DFT results

The recoil ejection of SiF from the surface of Si(100)-(2×1) surface with all dimers doubly occupied by F (one per dimer atom) (kick along the outward normal to the group SiF as a whole, which has 3 Si-Si bonds to the surface and whose Si lies 1.51 Å below the highest atom, 1.18 nm² cell at 0 K) was studied in PBEsol on r²SCAN geometries (remark: the same calculation in r2SCAN missed its lab check on differences between elements' cohesive energies), where its energy required to fully detach neutral SiF without re-optimisation of either fragment equals 6.13 eV.
Within RPBE on r²SCAN geometries, the recoil ejection of F from the surface of α-quartz SiO2(0001) with 9.7 geminal silanols per nm², then modified (added HF: 0.7 per nm²) (kick along the outward normal to the F atom, which has 1 F-Si bond to the surface and lies 2.44 Å below the highest atom, 1.44 nm² cell at 0 K) (remark: not checked against measurements) is found to have an energy cost of removing a neutral fluorine atom with all atomic positions fixed of 6.67 eV.
The recoil ejection of GeH2 from the surface of H-passivated Si0.5Ge0.5(100)-2×1 (one H on every dimer atom) after an uptake of 2.4 HCl/nm² (kick along the outward normal to the group GeH2 as a whole, which has 2 Ge-Ge bonds to the surface and whose Ge lies 3.11 Å below the highest atom, 1.22 nm² cell at 0 K) was studied in PBEsol on r²SCAN geometries (remark: not checked against measurements), where its energy required to fully detach neutral GeH2 without re-optimisation of either fragment equals 4.23 eV.
Within RPBE on r²SCAN geometries, the recoil ejection of H from the surface of β-Si3N4(0001) with 6.0 Cl and 6.0 NH per nm² (kick along the outward normal to the H atom, which has 1 H-N bond to the surface and lies 1.01 Å below the highest atom, 1.50 nm² cell at 0 K) (remark: not checked against measurements) is found to have an energy cost of removing a neutral hydrogen atom with all atomic positions fixed of 4.71 eV.